Calculated properties

| Crystal | Space group | System | Functional | Remark | Substitution energy [eV] |
|---|---|---|---|---|---|
| NiMn2O8 | - | Ru_Mn center in a sheet, 1 of 6 replaced | GAM | doubtful: it includes the strain energy of another functional's geometry | 0.77 |
| Al3Cu2 | P-3m1 | Zr_Al center (6-fold site), 1 of 27 replaced | PBEsol | doubtful | 0.97 |